- HfTiN2 (space group P4/mmm), Ti 2p core level, reference: titanium, in space group 194: DFT (r2SCAN) XPS binding energy referenced to EF 454.67 eV, core-level shift (CLS) 0.87 eV, core-level shift in the initial-state approximation 1.23 eV, screening contribution to the core-level shift -0.35 eV
- Mo3Se4 (space group R-3), Se 3d core level, reference: 2H-NbSe2, in space group 194: DFT (r2SCAN) XPS binding energy referenced to EF 53.40 eV, core-level shift (CLS) 0.30 eV, core-level shift in the initial-state approximation 0.29 eV, screening contribution to the core-level shift 0.00 eV
- ordered TiGe₀.₂₅Si₁.₇₅ (space group No. 24), Ge 3d photoelectron line, reference: germanium, in space group 227: DFT (r2SCAN) XPS binding energy referenced to EF 28.59 eV, core-level shift (CLS) -0.77 eV, core-level shift in the initial-state approximation -0.46 eV, screening contribution to the core-level shift -0.31 eV
- D019 MoCo₃ (space group No. 194), Mo 3d photoelectron line, reference: molybdenum, in space group 229: DFT (r2SCAN) XPS binding energy referenced to EF 227.86 eV, core-level shift (CLS) -0.04 eV, core-level shift in the initial-state approximation 0.08 eV, screening contribution to the core-level shift -0.12 eV
- sigma-Nb₂Pt, Nb 3d photoelectron line, reference: niobium, in space group 229: DFT (r2SCAN) XPS binding energy referenced to EF 203.02 eV, core-level shift (CLS) 0.72 eV, core-level shift in the initial-state approximation 0.77 eV, screening contribution to the core-level shift -0.05 eV
- VCo₃ (space group No. 221), V 2p photoelectron line, reference: vanadium, in space group 229: DFT (r2SCAN) XPS binding energy referenced to EF 512.80 eV, core-level shift (CLS) 0.70 eV, core-level shift in the initial-state approximation 0.99 eV, screening contribution to the core-level shift -0.28 eV
- Pd₂Al (space group No. 62), Al 2p photoelectron line, reference: aluminium, in space group 225: DFT (r2SCAN) XPS binding energy referenced to EF 72.57 eV, core-level shift (CLS) -0.13 eV, core-level shift in the initial-state approximation -0.48 eV, screening contribution to the core-level shift 0.35 eV
- Ag₆GeO₄(SO₄) (space group No. 141), Ag 3d photoelectron line, reference: silver, in space group 225: DFT (r2SCAN) XPS binding energy referenced to EF 367.24 eV, core-level shift (CLS) -1.06 eV, core-level shift in the initial-state approximation -1.80 eV, screening contribution to the core-level shift 0.74 eV
- SrPdPtSi₂ (space group No. 119), Sr 3d5/2 photoelectron line: hybrid DFT (HSE06) XPS binding energy referenced to EF 131.27 eV
- TiW₃ (space group No. 225), W 4f photoelectron line, reference: tungsten, in space group 229: DFT (r2SCAN) XPS binding energy referenced to EF 30.53 eV, core-level shift (CLS) -0.87 eV, core-level shift in the initial-state approximation -0.79 eV, screening contribution to the core-level shift -0.08 eV
- Pd₃In₇ (space group No. 229), In 3d photoelectron line, reference: indium, in space group 139: DFT (r2SCAN) XPS binding energy referenced to EF 443.84 eV, core-level shift (CLS) -0.06 eV, core-level shift in the initial-state approximation -0.09 eV, screening contribution to the core-level shift 0.04 eV
- SrRh₂P₂ (space group No. 139), Rh 3d photoelectron line, reference: rhodium, in space group 225: DFT (r2SCAN) XPS binding energy referenced to EF 307.83 eV, core-level shift (CLS) 0.63 eV, core-level shift in the initial-state approximation 0.53 eV, screening contribution to the core-level shift 0.10 eV
- Pd₂In (space group No. 62), Pd 3d photoelectron line, reference: palladium, in space group 225: DFT (r2SCAN) XPS binding energy referenced to EF 335.90 eV, core-level shift (CLS) 0.82 eV, core-level shift in the initial-state approximation 0.16 eV, screening contribution to the core-level shift 0.65 eV
- TiNbN₂ (space group No. 123), N 1s photoelectron line, reference: TiN, in space group 225: DFT (r2SCAN) XPS binding energy referenced to EF 397.55 eV, core-level shift (CLS) 0.38 eV, core-level shift in the initial-state approximation 0.46 eV, screening contribution to the core-level shift -0.08 eV
- Mo2C (space group Pbcn), C 1s core level, reference: graphite, in space group 194: DFT (r2SCAN) XPS binding energy referenced to EF 283.26 eV, core-level shift (CLS) -1.14 eV, core-level shift in the initial-state approximation 0.02 eV, screening contribution to the core-level shift -1.16 eV
- Au₈Al₂Sn (space group No. 12), Al 2p photoelectron line, reference: aluminium, in space group 225: DFT (r2SCAN) XPS binding energy referenced to EF 73.50 eV, core-level shift (CLS) 0.80 eV, core-level shift in the initial-state approximation 0.63 eV, screening contribution to the core-level shift 0.16 eV
- Zr₂Nb₂C₃ (space group No. 12), Zr 3d photoelectron line, reference: zirconium, in space group 194: DFT (r2SCAN) XPS binding energy referenced to EF 179.01 eV, core-level shift (CLS) 0.21 eV, core-level shift in the initial-state approximation -0.29 eV, screening contribution to the core-level shift 0.50 eV
- pyrochlore iridate Y₂Ir₂O₇, O 1s photoelectron line, reference: IrO2, in space group 136: DFT (r2SCAN) XPS binding energy referenced to EF 529.32 eV, core-level shift (CLS) -0.68 eV, core-level shift in the initial-state approximation -1.18 eV, screening contribution to the core-level shift 0.50 eV
- Cu₂Al₃ (space group No. 164), Cu 2p photoelectron line, reference: copper, in space group 225: DFT (r2SCAN) XPS binding energy referenced to EF 934.55 eV, core-level shift (CLS) 1.85 eV, core-level shift in the initial-state approximation 2.00 eV, screening contribution to the core-level shift -0.15 eV
- CoSn (space group P6/mmm), Co 2p core level, reference: CoTe2, in space group 164: DFT (r2SCAN) XPS binding energy referenced to EF 777.82 eV, core-level shift (CLS) -0.24 eV, core-level shift in the initial-state approximation 0.39 eV, screening contribution to the core-level shift -0.63 eV
- LaPdGa₆ (space group No. 123), La 3d5/2 photoelectron line: hybrid DFT (HSE06) XPS binding energy referenced to EF 826.81 eV
- YB12 (space group Fm-3m), Y 3d core level, reference: yttrium, in space group 194: DFT (r2SCAN) XPS binding energy referenced to EF 155.65 eV, core-level shift (CLS) -0.15 eV, core-level shift in the initial-state approximation -0.91 eV, screening contribution to the core-level shift 0.77 eV
- CaRh₂Ga₃ (space group No. 63), Ca 2p3/2 photoelectron line: hybrid DFT (HSE06) XPS binding energy referenced to EF 345.22 eV
- B2 ScAg (space group No. 221), Ag 3d5/2 photoelectron line: hybrid DFT (HSE06) XPS binding energy referenced to EF 366.60 eV
- CaMgRhIn₃ (space group No. 51), Ca 2p photoelectron line, reference: calcium, in space group 225: DFT (r2SCAN) XPS binding energy referenced to EF 345.66 eV, core-level shift (CLS) -0.54 eV, core-level shift in the initial-state approximation -0.85 eV, screening contribution to the core-level shift 0.31 eV
- stannite Cu₂CdSnSe₄ (space group No. 121), Se 3d photoelectron line, reference: 2H-NbSe2, in space group 194: DFT (r2SCAN) XPS binding energy referenced to EF 54.14 eV, core-level shift (CLS) 1.04 eV, core-level shift in the initial-state approximation 0.83 eV, screening contribution to the core-level shift 0.22 eV
- Bi₂SbTe₃ (space group No. 164), Te 3d photoelectron line, reference: NiTe2, in space group 164: DFT (r2SCAN) XPS binding energy referenced to EF 572.86 eV, core-level shift (CLS) 0.24 eV, core-level shift in the initial-state approximation -0.17 eV, screening contribution to the core-level shift 0.41 eV
- D019 WIr₃, W 4f photoelectron line, reference: tungsten, in space group 229: DFT (r2SCAN) XPS binding energy referenced to EF 32.17 eV, core-level shift (CLS) 0.77 eV, core-level shift in the initial-state approximation 0.99 eV, screening contribution to the core-level shift -0.22 eV
- CoPd₂Te₂ (space group No. 72), Pd 3d photoelectron line, reference: palladium, in space group 225: DFT (r2SCAN) XPS binding energy referenced to EF 336.15 eV, core-level shift (CLS) 1.07 eV, core-level shift in the initial-state approximation 0.53 eV, screening contribution to the core-level shift 0.54 eV
- hexagonal Ta₂N (space group No. 162), Ta 4f photoelectron line, reference: tantalum, in space group 229: DFT (r2SCAN) XPS binding energy referenced to EF 23.18 eV, core-level shift (CLS) 1.58 eV, core-level shift in the initial-state approximation 1.45 eV, screening contribution to the core-level shift 0.13 eV
- delta-TaN (space group Fm-3m), N 1s core level, reference: TiN, in space group 225: DFT (r2SCAN) XPS binding energy referenced to EF 398.41 eV, core-level shift (CLS) 1.24 eV, core-level shift in the initial-state approximation 1.31 eV, screening contribution to the core-level shift -0.07 eV
- Zr₃Te (space group No. 82), Zr 3d photoelectron line, reference: zirconium, in space group 194: DFT (r2SCAN) XPS binding energy referenced to EF 178.91 eV, core-level shift (CLS) 0.11 eV, core-level shift in the initial-state approximation 0.14 eV, screening contribution to the core-level shift -0.03 eV